Calculated properties

Compound; Space group; System; Method; Density of states within about 0.4 eV of the Fermi level [states/eV per atom]
HfSbSc; P4/nmm; W dopant on a Sc site (WSc), 1/8 substitution; HSE06; 0.583